MnZrF6 (R-3): theory against experiment

Lattice constant a. Calculations give 5.806 Å with DFT-r2SCAN and 5.797 Å with DFT-PBEsol. Experiment gives 5.77 Å (hexagonal, LiSbF6 type, X-ray powder diffraction).

Lattice constant c. Calculations give 14.24 Å with DFT-PBEsol and 14.25 Å with DFT-r2SCAN. In the lab it is 14.14 Å (hexagonal, LiSbF6 type, X-ray powder diffraction) and 14.12 Å (LiSbF6 type, low-temperature form, at or below 143 K).

Density. Calculations give 3.28 g/cm³ with r2SCAN+U, 3.127 g/cm³ with DFT-PBEsol and 3.116 g/cm³ with DFT-r2SCAN. Experiment gives 3.18 g/cm³ (hexagonal, LiSbF6 type, X-ray density).